Within r2SCAN, rhombohedral Ca4Pd2AgAu (R-3m, no. 166) is found to have a mean Bader atomic volume of calcium of 14.0 Å3, a mean Bader atomic volume of palladium of 31.8 Å3, a mean Bader atomic volume of silver of 30.3 Å3 and a mean Bader atomic volume of gold of 33.3 Å3.
cubic Ti6GaSb (Pm-3, no. 200) was studied in r2SCAN, where its EFG V_zz (Ti) equals 3.42 ×10²¹ V/m², its quadrupole asymmetry parameter for titanium equals 0.74, its magnitude of e²qQ/h at the Ti site equals 20.5 MHz, its highest nuclear quadrupole resonance frequency of titanium equals 4.13 MHz, its EFG V_zz (Ga) equals 0.21 ×10²¹ V/m² and its quadrupole asymmetry parameter for gallium equals 0.13.
Within r2SCAN, orthorhombic Ba3AuGa (Fmmm, no. 69) is found to have a density of states at the Fermi level with spin-orbit coupling of 0.83 per eV per atom.
hexagonal Ba4Pt2CuZn (P-6m2, no. 187) was studied in r2SCAN+rVV10, where its magnitude of e²qQ/h at the Zn site equals 25.8 MHz and its highest nuclear quadrupole resonance frequency of zinc equals 7.75 MHz.
AuO (P21/c) was studied in r2SCAN, where its calculated direct band gap with SOC equals 0.63 eV.
tetragonal AuZnIn4 (P4/mmm, no. 123) was studied in r2SCAN, where its shear modulus equals 20.5 GPa, its modulus of elasticity in tension equals 55.0 GPa, its Poisson's ratio ν equals 0.34, its volumetric mass density equals 8.51 g/cm3, its B equals 58.0 GPa and its universal elastic anisotropy index equals 0.08.
Within r2SCAN, triclinic CuVF6 (P-1, no. 2) is found to have an elastic constant C24 of 4.5 GPa, an elastic constant C25 of 5.1 GPa, an elastic constant C26 of 2.6 GPa, an elastic constant C34 of -20.7 GPa, an elastic constant C35 of -6.7 GPa and an elastic constant C36 of 4.1 GPa.
Within r2SCAN+rVV10, rhombohedral CrAt3 (R-3, no. 148) is found to have an average electron effective mass of 2.10 m0.
tetragonal Ni2IrInB (P4/mmm, no. 123) was studied in r2SCAN, where its average volume per atom equals 12.6 Å3/atom.
tetragonal ordered CaMg0.2Zn0.8 (P4/mmm, no. 123) was studied in r2SCAN, where its Fermi-level DOS projected onto Ca 3d orbitals (per eV per Ca atom) equals 0.65 and its Fermi-level DOS projected onto Zn 3d orbitals (per eV per Zn atom) equals 0.005.
monoclinic FeNi2PdPt (P21/m, no. 11) was studied in r2SCAN, where its density of states at the Fermi level with spin-orbit coupling equals 0.88 per eV per atom.
Within r2SCAN+rVV10 shifted to the HSE06 gap, rhombohedral NaCaBr3 (R-3, no. 148) is found to have an ordinary-ray index of refraction at a wavelength of 589 nm of 1.76 and a c-axis refractive index at 589 nm of 1.75.